r2SCAN+rVV10 run on substrate-free HfO₂ film 2 cation layers thick, cut parallel to the (101) plane of the tetragonal P42/nmc crystal, indexed on a 3.6 × 3.6 × 5.2 Å cell, in-plane lattice relaxed, with areas as cut, bare (remark: not checked against measurements; the film left that phase as it relaxed, and what it became depends on the search) finished: lower principal in-plane strain from the bulk's lattice (positive if tensile) = -6.68 %, higher principal in-plane strain from the bulk's lattice (positive if tensile) = -5.30 %, energy gained by relaxing the in-plane lattice = 281.7 meV per cation
r2SCAN+rVV10 run on unsupported (001) nanosheet comprising 6 cationic layers of orthorhombic Pca21-ZrO₂, polar axis c, in-plane lattice relaxed, with areas as cut, with 1 × (OH⁻ added on the positive face and H⁺ added on the negative face) per 27 Å² cell (remark: not checked against measurements) finished: lower principal in-plane strain from the bulk's lattice (positive if tensile) = -1.66 %, higher principal in-plane strain from the bulk's lattice (positive if tensile) = 1.17 %, energy gained by relaxing the in-plane lattice = 10.8 meV per cation